Crystal  Case  Theory  Remark  A_iso(¹²⁵Te) [MHz]  Anisotropic ¹²⁵Te hyperfine constant b (A∥ = a + 2b) [MHz]
diamond cubic Si  substitutional Bi atom paired with a substitutional Te atom, charge 0, spin 1/2, about C3v symmetry, nucleus: Te with 3 Si at 2.57 to 2.58 Å and 1 Bi at 3.21 Å, part of the defect, 2.57 Å from the atom with the most spin  DD-PBE0 on HSE06 geometries  probably depends on the cell's size; the isotropic part lacks core polarization  -1779  -46.0